With rev-vdW-DF2, we obtain for the band of the Ge-Si stretch of SiH2 bonded to C and Ge (one mode per cell) at the reacting site after the step SiH3CH3(g) → SiH2CH3* + H* (at the two atoms of one dimer (bare Ge and bare Ge)) on otherwise H-passivated Si(001)-(2×1) surface (supercell cross-section 2.4 nm²) (remark: the product may have lower forms) a harmonic wavenumber of 331 cm-1.

With ωB97X-D3(BJ), we obtain for gaseous Ir(NH2)⁺ (quartet, cation of: amidoiridium) a harmonic wavenumber (mode 1 of 6 in ascending order) of 555 cm-1, a harmonic wavenumber (mode 2 of 6 in ascending order) of 734 cm-1, a harmonic wavenumber (mode 3 of 6 in ascending order) of 828 cm-1, a harmonic wavenumber (mode 4 of 6 in ascending order) of 1589 cm-1, a harmonic wavenumber (mode 5 of 6 in ascending order) of 3505 cm-1 and a harmonic wavenumber (mode 6 of 6 in ascending order) of 3615 cm-1.

With DFT (r2SCAN), we obtain for a complex of antisite Si on the C sublattice and a Cl-on-C substitution in 4H-silicon carbide in P63mc (4H polytype, charge +1, Cs symmetry, local vibrational mode: the highest of 3, in a phonon gap) (remark: its lab check passed, but had no case like this; the structure may be metastable in r2SCAN) a harmonic wavenumber of 696 cm-1 and a harmonic wavenumber (³⁰Si in place of ²⁸Si at the defect's Si) of 685 cm-1.

With DFT (PBEsol), we obtain for the band of the Si-O stretch of OH bonded to Hf and Si (mixed with the motion of the slab's own bonds; one mode per cell) at the reacting site after the step Hf-O-H* + HfCl4 → Hf-O-HfCl3* + HCl (earlier: HfCl4 binds at O-H and loses Cl as HCl, then H2O replaces the grafted group's Cl with OH, releasing HCl (three times)) on (101)-oriented alpha-cristobalite SiO2 with 4.9 Q3 Si-OH surface sites per nm² (supercell cross-section 1.6 nm²) (remark: such values missed their lab check in r2SCAN+rVV10; the product may have lower forms; less sure, as it couples to atoms that were held) a harmonic wavenumber of 803 cm-1.

Calculations on the band of the Al-F stretch of F bonded to two Al (mixed with the skeletal bend at Al bonded to three F and three O; motion of the slab's own bonds; 20 modes per cell) on fluorinated α-Al2O3(0001), with 15.3 bridging F per nm² (1.4 nm² cell) with DFT (PBEsol) (remark: such values missed their lab check in r2SCAN+rVV10) yield a harmonic wavenumber (intensity-weighted mean) of 636 cm-1.

With RPBE at r2SCAN's lattice, we obtain for a complex of a Si-on-Hf substitution and a S-on-O substitution in monoclinic hafnium oxide (charge 0, at a 4-fold site of O, C1 symmetry, local vibrational mode: the only one, mainly a stretch of O-Si) (remark: its lab check passed, but had no case like this; may lie within the host's longitudinal optical band) a harmonic wavenumber of 819 cm-1.

With RPBE at r2SCAN's lattice, we obtain for a complex of a Ge-on-Si substitution and a C-on-Si substitution in beta-silicon nitride (charge -2, C1 symmetry, local vibrational mode: the highest of 2 found about its light atoms, in a phonon gap) (remark: its lab check passed, but had no case like this; further local modes may be missing; may lie within the host's longitudinal optical band) a harmonic wavenumber of 766 cm-1.

With DFT (r2SCAN), we obtain for a complex of a H interstitial and a N-on-O substitution in bixbyite indium oxide (charge 0, C1 symmetry, local vibrational mode: the 4th highest of 4, mainly a stretch of In-N) (remark: its lab check passed, but had no case like this; may lie within the host's longitudinal optical band) a harmonic wavenumber of 635 cm-1.

With DFT (r2SCAN), we obtain for P on Si's site next to a vacancy of Hf in HfSiO4 in I41/amd (charge -1, C1 symmetry, local vibrational mode: the 2nd highest of 2 found about its light atoms, in a phonon gap) (remark: its lab check passed, but had no case like this; further local modes may be missing; may lie within the host's longitudinal optical band) a harmonic wavenumber of 716 cm-1 and a harmonic wavenumber (¹⁸O in place of ¹⁶O at the defect's O) of 702 cm-1.

With rev-vdW-DF2, we obtain for the band of the rock of CH3 bonded to N (mixed with the rock of CH3 bonded to C; the lower in wavenumber of 2 such; 4 modes per cell) at the reacting site after the step Ge-H* + Hf(NEtMe)4 → Ge-Hf(NEtMe)3* + HNEtMe on H-terminated Ge(100)-(2×1) (one H per dimer atom) (supercell cross-section 1.3 nm²) (remark: the product may have lower forms) a harmonic wavenumber (intensity-weighted mean) of 1075 cm-1.

Calculations on a complex of a H interstitial and an In-on-Ga substitution in β-gallium oxide (charge +1, at a 6-fold site of Ga, C1 symmetry, local vibrational mode: the highest of 3, mainly a stretch of O-H) with PBEsol at r2SCAN's lattice (remark: rough, as the stretch pulls hard on its neighbours) yield a harmonic wavenumber (80-site cell, one k-point) of 2676 cm-1.